Calculated properties

NbRu3Si4 (R3) / HISS (remark: without LO-TO splitting) / highest-frequency Γ mode without LO–TO splitting: 454 1/cm
Ir5Pt (Cmmm), biaxially strained by +2% in the (001) plane / r2SCAN meta-GGA (remark: without LO-TO splitting) / highest-frequency Γ mode without LO–TO splitting: 191 1/cm
Ti4InGeC2 (P-6m2) / PET-MAD-S 1.6 (machine-learned potential) (remark: without LO-TO splitting) / highest-frequency Γ mode without LO–TO splitting: 607 1/cm
Ca2PtO4 (Pbam) / MACE-MPA-0 (machine-learned potential) (remark: without LO-TO splitting) / highest-frequency Γ mode without LO–TO splitting: 524 1/cm
NiPt (P4/mmm), on the lattice of RuPt / HSEsol (remark: without LO-TO splitting) / highest-frequency Γ mode without LO–TO splitting: 193 1/cm
Br3KRb2 (P-3m1) / r2SCAN meta-GGA (remark: without LO-TO splitting) / highest-frequency Γ mode without LO–TO splitting: 136 1/cm
Ga2S3TeTl2 (P3m1) / r2SCAN+D3(BJ) (remark: without LO-TO splitting) / highest-frequency Γ mode without LO–TO splitting: 278 1/cm
calcium pyrotantalate (Ca2Ta2O7) (C2/m) / DFT (PBEsol) (remark: without LO-TO splitting) / highest-frequency Γ mode without LO–TO splitting: 892 1/cm
MgS2SeZn2 (Imm2) / PET-OMat-S (machine-learned potential) (remark: without LO-TO splitting) / highest-frequency Γ mode without LO–TO splitting: 354 1/cm
GeLi2SSe3Sn (Cm), biaxially strained by +1.6% in the (100) plane / r2SCAN meta-GGA (remark: without LO-TO splitting) / highest-frequency Γ mode without LO–TO splitting: 348 1/cm
AgScMnCl6 (P312) / r2SCAN meta-GGA (remark: without LO-TO splitting) / highest-frequency Γ mode without LO–TO splitting: 297 1/cm
silver(I) fluoride (AgF) (I4/mmm) / rVV10 (remark: without LO-TO splitting) / highest-frequency Γ mode without LO–TO splitting: 242 1/cm